First-principles data

(110)-oriented cubic NbRhCoGa surface in F-43m, 6.4 Å film | PET-OMat-S (machine-learned potential) | surface energy σ 1.70 J/m2